DFT results

formula & space group & system & theory & remark & minimum principal value of the onsite force-constant tensor Φ$_{ii}$ of the hydrogen atom [eV/Å²] & middle eigenvalue of the on-site force-constant matrix of H [eV/Å²] & on-site force constant of H along the stiffest direction [eV/Å²] \\
\hline
beta-Si$_3$N$_4$ & P6$_3$/m & substitutional H on the N site, Wyckoff 2c N site on the threefold axis, charge state -2, H displaced off the site like an interstitial next to a vacancy & PBEsol & rough, as an atom is too loosely held to be harmonic & 2.6 & 5.3 & 11.5 \\
zinc-blende BP & F$\bar{4}$3m & substitutional H on the P site, q = +2, with off-site relaxation of the hydrogen atom & r²SCAN & - & 2.3 & 2.3 & 15.7 \\